DFT-r2SCAN gives Cd3ZnTe4 (space group Cm) ((001) in-plane biaxial strain of +3%, no out-of-plane cell relaxation) a hole mass (harmonic mean over directions) of 0.253 m_e and a mean in-plane stress, positive in tension of 2.478 GPa.

DFT-PBEsol predicts that InGa4P4Sb (space group R3m) has a volume of 22.7 Å³/atom.